Relaxed structures from a DFT study of Bi on Al's site in LaAlO3 (R-3c)

They can include metastable forms and reference structures, such as a clean host or a free molecule. Learned potentials proposed many of the starting structures, and made any amorphous part.

The perfect supercell (32 Al, 32 La and 96 O atoms), relaxed in HISS:
160
Lattice="0 0 -13.1112 0 -12.3987 4.3704 -10.7376 6.1994 4.3704" pbc="T T T"
O -0.173 -4.65 -9.833
O -1.256 -2.175 -9.833
O -2.857 0 -9.833
La 0 0 -9.833
Al 0 -3.1 -8.741
Al -2.684 1.55 -8.741
O -1.429 -8.674 -7.648
O -2.512 -6.199 -7.648
La 0 -6.199 -7.648
O -4.113 -4.024 -7.648
O -1.429 -3.725 -7.648
O -5.196 -1.55 -7.648
La -2.684 -1.55 -7.648
O -6.797 0.625 -7.648
O -1.429 0.625 -7.648
O -4.113 0.925 -7.648
O -7.88 3.1 -7.648
La -5.369 3.1 -7.648
O -9.482 5.275 -7.648
Al 0 -9.299 -6.556
Al -2.684 -4.65 -6.556
Al -5.369 0 -6.556
Al 0 0 -6.556
Al -8.053 4.65 -6.556
O -1.256 -10.224 -5.463
O -3.94 -9.924 -5.463
O -5.542 -7.749 -5.463
La -2.684 -7.749 -5.463
O -0.173 -7.749 -5.463
O -3.94 -5.574 -5.463
O -6.625 -5.275 -5.463
O -1.256 -5.275 -5.463
O -8.226 -3.1 -5.463
La -5.369 -3.1 -5.463
O -2.857 -3.1 -5.463
La 0 -3.1 -5.463
O -6.625 -0.925 -5.463
O -1.256 -0.925 -5.463
O -9.309 -0.625 -5.463
O -3.94 -0.625 -5.463
La -8.053 1.55 -5.463
O -5.542 1.55 -5.463
La -2.684 1.55 -5.463
O -9.309 3.725 -5.463
Al -5.369 -6.199 -4.37
Al 0 -6.199 -4.37
Al -8.053 -1.55 -4.37
Al -2.684 -1.55 -4.37
Al -5.369 3.1 -4.37
O -2.512 -9.299 -3.278
La 0 -9.299 -3.278
O -4.113 -7.124 -3.278
O -6.797 -6.825 -3.278
O -1.429 -6.825 -3.278
O -10.565 -4.65 -3.278
La -8.053 -4.65 -3.278
O -5.196 -4.65 -3.278
La -2.684 -4.65 -3.278
O -6.797 -2.474 -3.278
O -1.429 -2.474 -3.278
O -9.482 -2.175 -3.278
O -4.113 -2.175 -3.278
O -7.88 0 -3.278
La -5.369 0 -3.278
O -2.512 0 -3.278
La 0 0 -3.278
O -9.482 2.175 -3.278
O -4.113 2.175 -3.278
O -6.797 2.474 -3.278
O -10.565 4.65 -3.278
La -8.053 4.65 -3.278
Al -2.684 -7.749 -2.185
Al -5.369 -3.1 -2.185
Al 0 -3.1 -2.185
Al -8.053 1.55 -2.185
Al -2.684 1.55 -2.185
O -0.173 -10.849 -1.093
O -3.94 -8.674 -1.093
O -6.625 -8.374 -1.093
O -1.256 -8.374 -1.093
O -8.226 -6.199 -1.093
La -5.369 -6.199 -1.093
O -2.857 -6.199 -1.093
La 0 -6.199 -1.093
O -6.625 -4.024 -1.093
O -1.256 -4.024 -1.093
O -9.309 -3.725 -1.093
O -3.94 -3.725 -1.093
La -8.053 -1.55 -1.093
O -5.542 -1.55 -1.093
La -2.684 -1.55 -1.093
O -0.173 -1.55 -1.093
O -9.309 0.625 -1.093
O -3.94 0.625 -1.093
O -6.625 0.925 -1.093
O -8.226 3.1 -1.093
La -5.369 3.1 -1.093
Al 0 -9.299 0
Al -8.053 -4.65 0
Al -2.684 -4.65 0
Al -5.369 0 0
Al 0 0 0
Al -8.053 4.65 0
O -1.429 -9.924 1.093
O -5.196 -7.749 1.093
La -2.684 -7.749 1.093
O -6.797 -5.574 1.093
O -1.429 -5.574 1.093
O -9.482 -5.275 1.093
O -4.113 -5.275 1.093
O -7.88 -3.1 1.093
La -5.369 -3.1 1.093
O -2.512 -3.1 1.093
La 0 -3.1 1.093
O -9.482 -0.925 1.093
O -4.113 -0.925 1.093
O -6.797 -0.625 1.093
O -1.429 -0.625 1.093
O -10.565 1.55 1.093
La -8.053 1.55 1.093
O -5.196 1.55 1.093
La -2.684 1.55 1.093
O -6.797 3.725 1.093
O -9.482 4.024 1.093
Al -5.369 -6.199 2.185
Al 0 -6.199 2.185
Al -8.053 -1.55 2.185
Al -2.684 -1.55 2.185
Al -5.369 3.1 2.185
O -1.256 -11.474 3.278
O -2.857 -9.299 3.278
La 0 -9.299 3.278
O -6.625 -7.124 3.278
O -1.256 -7.124 3.278
O -9.309 -6.825 3.278
O -3.94 -6.825 3.278
La -8.053 -4.65 3.278
O -5.542 -4.65 3.278
La -2.684 -4.65 3.278
O -9.309 -2.474 3.278
O -3.94 -2.474 3.278
O -6.625 -2.175 3.278
O -8.226 0 3.278
La -5.369 0 3.278
O -6.625 2.175 3.278
O -9.309 2.474 3.278
La -8.053 4.65 3.278
Al -2.684 -7.749 4.37
Al -5.369 -3.1 4.37
Al -8.053 1.55 4.37
O -4.113 -8.374 5.463
O -7.88 -6.199 5.463
La -5.369 -6.199 5.463
O -9.482 -4.024 5.463
O -6.797 -3.725 5.463
O -10.565 -1.55 5.463
La -8.053 -1.55 5.463
O -9.482 0.925 5.463
Al -8.053 -4.65 6.556
O -9.309 -5.574 7.648

The perfect supercell (32 Al, 32 La and 96 O atoms), relaxed in r2SCAN:
160
Lattice="0 0 -13.1112 0 -12.3987 4.3704 -10.7376 6.1994 4.3704" pbc="T T T"
O -0.161 -4.65 -9.833
O -1.262 -2.185 -9.833
O -2.845 0 -9.833
La 0 0 -9.833
Al 0 -3.1 -8.741
Al -2.684 1.55 -8.741
O -1.423 -8.664 -7.648
O -2.523 -6.199 -7.648
La 0 -6.199 -7.648
O -4.107 -4.014 -7.648
O -1.423 -3.735 -7.648
O -5.208 -1.55 -7.648
La -2.684 -1.55 -7.648
O -6.791 0.636 -7.648
O -1.423 0.636 -7.648
O -4.107 0.914 -7.648
O -7.892 3.1 -7.648
La -5.369 3.1 -7.648
O -9.476 5.285 -7.648
Al 0 -9.299 -6.556
Al -2.684 -4.65 -6.556
Al -5.369 0 -6.556
Al 0 0 -6.556
Al -8.053 4.65 -6.556
O -1.262 -10.213 -5.463
O -3.946 -9.935 -5.463
O -5.53 -7.749 -5.463
La -2.684 -7.749 -5.463
O -0.161 -7.749 -5.463
O -3.946 -5.564 -5.463
O -6.631 -5.285 -5.463
O -1.262 -5.285 -5.463
O -8.214 -3.1 -5.463
La -5.369 -3.1 -5.463
O -2.845 -3.1 -5.463
La 0 -3.1 -5.463
O -6.631 -0.914 -5.463
O -1.262 -0.914 -5.463
O -9.315 -0.636 -5.463
O -3.946 -0.636 -5.463
La -8.053 1.55 -5.463
O -5.53 1.55 -5.463
La -2.684 1.55 -5.463
O -9.315 3.735 -5.463
Al -5.369 -6.199 -4.37
Al 0 -6.199 -4.37
Al -8.053 -1.55 -4.37
Al -2.684 -1.55 -4.37
Al -5.369 3.1 -4.37
O -2.523 -9.299 -3.278
La 0 -9.299 -3.278
O -4.107 -7.114 -3.278
O -6.791 -6.835 -3.278
O -1.423 -6.835 -3.278
O -10.577 -4.65 -3.278
La -8.053 -4.65 -3.278
O -5.208 -4.65 -3.278
La -2.684 -4.65 -3.278
O -6.791 -2.464 -3.278
O -1.423 -2.464 -3.278
O -9.476 -2.185 -3.278
O -4.107 -2.185 -3.278
O -7.892 0 -3.278
La -5.369 0 -3.278
O -2.523 0 -3.278
La 0 0 -3.278
O -9.476 2.185 -3.278
O -4.107 2.185 -3.278
O -6.791 2.464 -3.278
O -10.577 4.65 -3.278
La -8.053 4.65 -3.278
Al -2.684 -7.749 -2.185
Al -5.369 -3.1 -2.185
Al 0 -3.1 -2.185
Al -8.053 1.55 -2.185
Al -2.684 1.55 -2.185
O -0.161 -10.849 -1.093
O -3.946 -8.664 -1.093
O -6.631 -8.385 -1.093
O -1.262 -8.385 -1.093
O -8.214 -6.199 -1.093
La -5.369 -6.199 -1.093
O -2.845 -6.199 -1.093
La 0 -6.199 -1.093
O -6.631 -4.014 -1.093
O -1.262 -4.014 -1.093
O -9.315 -3.735 -1.093
O -3.946 -3.735 -1.093
La -8.053 -1.55 -1.093
O -5.53 -1.55 -1.093
La -2.684 -1.55 -1.093
O -0.161 -1.55 -1.093
O -9.315 0.636 -1.093
O -3.946 0.636 -1.093
O -6.631 0.914 -1.093
O -8.214 3.1 -1.093
La -5.369 3.1 -1.093
Al 0 -9.299 0
Al -8.053 -4.65 0
Al -2.684 -4.65 0
Al -5.369 0 0
Al 0 0 0
Al -8.053 4.65 0
O -1.423 -9.935 1.093
O -5.208 -7.749 1.093
La -2.684 -7.749 1.093
O -6.791 -5.564 1.093
O -1.423 -5.564 1.093
O -9.476 -5.285 1.093
O -4.107 -5.285 1.093
O -7.892 -3.1 1.093
La -5.369 -3.1 1.093
O -2.523 -3.1 1.093
La 0 -3.1 1.093
O -9.476 -0.914 1.093
O -4.107 -0.914 1.093
O -6.791 -0.636 1.093
O -1.423 -0.636 1.093
O -10.577 1.55 1.093
La -8.053 1.55 1.093
O -5.208 1.55 1.093
La -2.684 1.55 1.093
O -6.791 3.735 1.093
O -9.476 4.014 1.093
Al -5.369 -6.199 2.185
Al 0 -6.199 2.185
Al -8.053 -1.55 2.185
Al -2.684 -1.55 2.185
Al -5.369 3.1 2.185
O -1.262 -11.484 3.278
O -2.845 -9.299 3.278
La 0 -9.299 3.278
O -6.631 -7.114 3.278
O -1.262 -7.114 3.278
O -9.315 -6.835 3.278
O -3.946 -6.835 3.278
La -8.053 -4.65 3.278
O -5.53 -4.65 3.278
La -2.684 -4.65 3.278
O -9.315 -2.464 3.278
O -3.946 -2.464 3.278
O -6.631 -2.185 3.278
O -8.214 0 3.278
La -5.369 0 3.278
O -6.631 2.185 3.278
O -9.315 2.464 3.278
La -8.053 4.65 3.278
Al -2.684 -7.749 4.37
Al -5.369 -3.1 4.37
Al -8.053 1.55 4.37
O -4.107 -8.385 5.463
O -7.892 -6.199 5.463
La -5.369 -6.199 5.463
O -9.476 -4.014 5.463
O -6.791 -3.735 5.463
O -10.577 -1.55 5.463
La -8.053 -1.55 5.463
O -9.476 0.914 5.463
Al -8.053 -4.65 6.556
O -9.315 -5.564 7.648

A periodic cell (31 Al, 1 Bi, 32 La and 96 O atoms, charge +1, net moment 1 μB), relaxed in HSE06:
160
Lattice="0 0 -13.1112 0 -12.3987 4.3704 -10.7376 6.1994 4.3704" pbc="T T T"
O -1.224 -2.168 -9.86
La -7.947 4.554 -9.855
La -2.686 -4.667 -9.819
O -0.155 -4.648 -9.841
La -5.385 0.004 -9.818
O -2.926 -0.043 -9.744
La 0 -0.001 -9.73
Al -8.043 1.538 -8.735
Al -2.692 1.544 -8.735
O -1.423 -8.688 -7.678
O -1.449 -3.724 -7.676
O -6.784 0.582 -7.679
O -4.104 -8.395 -7.645
O -2.506 -6.209 -7.631
La -0.006 -6.175 -7.625
O -4.139 -4.059 -7.644
La -2.685 -1.552 -7.641
O -5.153 -1.55 -7.647
O -1.418 0.635 -7.647
O -4.111 0.96 -7.606
O -7.808 3.04 -7.599
O -9.458 5.029 -7.545
Al -2.685 -4.648 -6.557
Al -5.368 0.001 -6.554
Al -0.001 0 -6.556
Al -8.004 4.607 -6.51
O -9.08 -5.675 -5.559
O -1.263 -10.256 -5.487
O -3.946 -9.942 -5.473
O -5.51 -7.753 -5.465
O -0.234 -7.731 -5.45
O -6.534 -5.241 -5.515
O -1.232 -5.237 -5.467
La -5.351 -3.084 -5.486
O -2.884 -3.08 -5.505
La -10.709 -2.961 -5.485
O -6.629 -0.937 -5.48
O -1.257 -0.91 -5.461
O -9.321 -0.646 -5.469
La -2.686 1.548 -5.47
O -5.584 1.552 -5.464
La -2.699 -7.741 -5.449
O -3.895 -5.584 -5.429
O -8.235 -3.115 -5.429
O -3.948 -0.61 -5.439
La -8.05 1.534 -5.448
O -9.237 3.684 -5.373
Al -5.354 -6.196 -4.377
Al -0.001 -6.2 -4.37
Al -2.684 -1.559 -4.376
Al -8.049 -1.535 -4.364
Al -10.73 3.096 -4.365
Al -5.369 3.099 -4.37
O -1.429 -2.555 -3.364
La -0.001 0 -3.381
La -5.346 -9.307 -3.254
O -2.503 -9.283 -3.305
La -0.003 -9.299 -3.271
O -4.127 -7.125 -3.258
O -6.817 -6.823 -3.311
O -1.449 -6.786 -3.277
La -2.697 -4.661 -3.293
La -7.919 -4.604 -3.255
O -5.221 -4.648 -3.274
O -6.781 -2.448 -3.273
O -4.104 -2.189 -3.27
O -7.852 0.035 -3.312
La -5.384 -0.008 -3.292
O -2.491 -0.022 -3.254
O -4.162 2.132 -3.287
O -6.821 2.514 -3.276
O -10.581 4.656 -3.279
O -10.366 -4.501 -3.182
O -9.468 -2.079 -3.228
O -9.516 2.162 -3.233
Al -2.683 -7.751 -2.187
Al -0.012 -3.164 -2.23
Al -5.369 -3.1 -2.185
Al -8.055 1.55 -2.184
Al -10.726 -3.036 -2.14
O -0.373 -1.699 -1.188
O -0.158 -10.856 -1.091
O -3.918 -8.714 -1.094
O -1.223 -8.362 -1.138
O -6.577 -8.332 -1.083
O -8.248 -6.178 -1.116
La -5.354 -6.192 -1.078
O -2.887 -6.235 -1.059
O -1.27 -4.121 -1.142
O -6.635 -4.011 -1.1
O -3.958 -3.752 -1.098
O -5.518 -1.552 -1.096
La -2.82 -1.596 -1.115
La -8.042 -1.539 -1.078
O -9.29 0.586 -1.093
O -3.922 0.623 -1.059
O -6.612 0.925 -1.112
La -10.736 3.099 -1.099
O -8.236 3.083 -1.065
La -5.393 3.107 -1.116
O -9.31 -3.645 -1.006
Al -0.009 -9.296 -0.006
Al -2.69 -4.665 -0.006
Al -8.055 -4.641 0.006
Al -5.385 -0.004 0.006
Bi -0.001 0 0
O -1.502 -9.885 1.002
O -5.155 -7.752 1.093
La -8.053 -7.748 1.1
La -2.689 -7.734 1.078
O -6.791 -5.59 1.069
O -1.418 -5.554 1.099
O -9.482 -5.29 1.091
O -4.11 -5.263 1.11
La -0.029 -3.239 1.114
O -7.854 -3.12 1.135
La -5.388 -3.116 1.116
O -2.504 -3.086 1.059
O -9.507 -0.963 1.097
O -4.205 -0.959 1.145
O -6.844 -0.616 1.059
O -10.505 1.531 1.08
La -8.04 1.54 1.079
O -5.229 1.553 1.095
O -6.793 3.742 1.103
O -9.476 4.056 1.117
O -1.659 -0.525 1.189
Al -2.734 -10.807 2.14
Al -5.371 -6.201 2.184
Al -0.001 -6.2 2.185
Al -8.054 -1.552 2.187
Al -2.747 -1.572 2.23
Al -5.369 3.099 2.185
O -1.281 -11.229 3.175
O -2.931 -9.24 3.229
O -6.628 -7.16 3.236
O -1.268 -7.096 3.276
O -9.321 -6.835 3.277
O -3.955 -6.783 3.309
O -5.586 -4.65 3.277
La -8.054 -4.648 3.271
O -9.29 -2.476 3.305
O -3.925 -2.538 3.29
O -6.6 -2.141 3.274
La -10.733 -0.025 3.254
O -8.233 0.009 3.261
O -6.635 2.195 3.274
O -9.316 2.488 3.308
Al -8.047 -7.744 4.365
Al -2.696 -7.738 4.364
Al -5.369 -3.1 4.37
O -7.813 -6.158 5.374
La -5.354 -6.204 5.448
La -8.053 -1.533 5.449
La -2.792 -10.754 5.485
O -9.515 -4.033 5.49
O -6.814 -3.662 5.451
O -10.584 -1.553 5.471
O -9.47 0.896 5.465
Al -7.992 -4.628 6.511
